First-principles data

Crystal & System & Theory & Remark & Result \\
\hline
pristine (-111) facet of monoclinic-phase ZrO$_2$ & ordered monolayer of the phosphonic acid C12H11O3P (R-PO(OH)2 → RPO3H* + H*, R = biphenyl-4-yl, H* on a surface anion) & BEEF-vdW on rev-vdW-DF2 geometries & not checked against measurements; a small difference, which magnifies errors; at one density or more, a proton has passed between the heads, so the equation gives their average form; at one density or more, protons moved, so the layer isn't quite the equation's product & reaction energy per added molecule (on going from 2.25 to 4.51 per nm², negative if favourable) -1.2 eV \\
pristine (110) facet of Cu & ordered monolayer of the thiol C12H26S (R-SH → RS* + ½ H2, R = dodecyl) & optB88-vdW on rev-vdW-DF2 geometries & not checked against measurements; without the metal adatoms that real thiolates bind; a thicker slab binds a little more weakly; a small difference, which magnifies errors & reaction energy per added molecule (on going from 3.72 to 4.46 per nm², negative if favourable) -3.4 eV; reaction energy per added molecule (on going from 4.46 to 5.58 per nm², negative if favourable) -2.9 eV \\
uncoated NiAl(110) substrate & ordered monolayer of the phosphonic acid C6H2F5O3P (R-PO(OH)2 → RPO3H* + ½ H2, R = pentafluorophenyl) & r2SCAN+rVV10 on rev-vdW-DF2 geometries & not checked against measurements; a small difference, which magnifies errors & reaction energy per added molecule (on going from 2.89 to 3.46 per nm², negative if favourable) -2.6 eV; reaction energy per added molecule (on going from 3.46 to 4.33 per nm², negative if favourable) -2.7 eV \\
bare Ni(111) & ordered monolayer of the thiol C12H26S (R-SH → RS* + ½ H2, R = dodecyl) & BEEF-vdW on rev-vdW-DF2 geometries & not checked against measurements; a small difference, which magnifies errors; at one density or more, not fully relaxed & reaction energy per added molecule (on going from 4.81 to 5.50 per nm², negative if favourable) -1.4 eV \\